DFT results

When Ru5Al8 [I4/mmm, no. 139] is calculated with r2SCAN, the calculated density is 6.79 g/cm^3, the formation energy with respect to competing phases is 2 meV per atom, the atomization energy per atom is 5.40 eV per atom and the density of states at the Fermi level is 0.19 per eV per atom. We ran r2SCAN+rVV10 on Y2MgPo4 [Pnma] and found that its calculated density is 6.65 g/cm^3, its formation energy with respect to competing phases is 43 meV per atom and its atomization energy per atom is 4.03 eV per atom. When CaCu3Al2 [Pnma, no. 62] is calculated with r2SCAN, the calculated density is 4.64 g/cm^3, the formation energy with respect to competing phases is 36 meV per atom, the atomization energy per atom is 3.77 eV per atom and the density of states at the Fermi level is 0.40 per eV per atom. We ran r2SCAN+rVV10 on ScInTe2 [I4/mcm, no. 140] and found that its calculated density is 5.29 g/cm^3, its formation energy with respect to competing phases is 212 meV per atom and its atomization energy per atom is 3.77 eV per atom. We ran r2SCAN+U on TlFe7Mo12O48 [P1, no. 1] and found that its calculated density is 3.70 g/cm^3 and its formation energy with respect to competing phases is 4 meV per atom. We ran r2SCAN on ScTaC [F-43m, no. 216] and found that its calculated density is 8.64 g/cm^3, its atomization energy per atom is 7.10 eV per atom and its density of states at the Fermi level is 0.355 per eV per atom. When WONH [P3m1, no. 156] is calculated with r2SCAN+rVV10, the calculated density is 9.42 g/cm^3, the formation energy with respect to competing phases is -55 meV per atom and the atomization energy per atom is 5.82 eV per atom. We ran r2SCAN+rVV10 on CuBS2 [P41212, no. 92] and found that its calculated density is 3.93 g/cm^3, its formation energy with respect to competing phases is 108 meV per atom and its atomization energy per atom is 4.50 eV per atom. When MgIn3 [Pm-3m] is calculated with r2SCAN+rVV10, the calculated density is 6.41 g/cm^3, the formation energy with respect to competing phases is 11 meV per atom, the atomization energy per atom is 2.51 eV per atom and the density of states at the Fermi level is 0.32 per eV per atom. When TiAlSn [P4/nmm, no. 129] is calculated with r2SCAN, the calculated density is 5.53 g/cm^3, the formation energy with respect to competing phases is 57 meV per atom, the atomization energy per atom is 4.15 eV per atom and the density of states at the Fermi level is 0.61 per eV per atom. When Nb3PdPt6Au2 [Cm, no. 8] is calculated with r2SCAN, the calculated density is 16.83 g/cm^3 and the density of states at the Fermi level is 0.48 per eV per atom. When Tm2O2Te [C2/c] is calculated with r2SCAN, the calculated density is 8.93 g/cm^3. We ran r2SCAN+rVV10 on CH3NH3TlGe2Cl5F [P1, no. 1] and found that its calculated density is 3.24 g/cm^3, its formation energy with respect to competing phases is 43 meV per atom and its atomization energy per atom is 3.47 eV per atom. We ran r2SCAN on LuIrIn [P-62m, no. 189] and found that its calculated density is 13.10 g/cm^3, its formation energy with respect to competing phases is 9 meV per atom, its atomization energy per atom is 5.40 eV per atom and its density of states at the Fermi level is 0.56 per eV per atom. We ran r2SCAN on YAP (YAlO3) and found that its calculated density is 5.35 g/cm^3, its formation energy with respect to competing phases is -2 meV per atom and its atomization energy per atom is 6.88 eV per atom. In experiments on YAlO3 (Pnma), the density is 5.35 g/cm³ (orthorhombic, single crystal, undoped). We ran r2SCAN on Ta2B [I4/mcm, no. 140] and found that its calculated density is 15.20 g/cm^3, its formation energy with respect to competing phases is 33 meV per atom, its atomization energy per atom is 7.95 eV per atom and its density of states at the Fermi level is 0.44 per eV per atom. In experiments on it, the density is 15.21 g/cm³ (tetragonal, theoretical density).